DFT results

(101) α-cristobalite SiO₂ bearing 4.9 CH₃ groups bonded to Si per nm², etch step (*O)3Si(CH3) + HCl(g) → (*O)2SiCl(CH3) + *OH (HCl breaking the Si-O back bond), in-plane cell area of 1.63 nm²; RPBE//r2SCAN+rVV10 (remark: not checked against measurements); reactant adsorption energy (negative if bound): 0.03 eV; E_rxn (product minus isolated reactants): 1.24 eV; net energy change from non-interacting reactants to product at the preferred site among those tested: 0.63 eV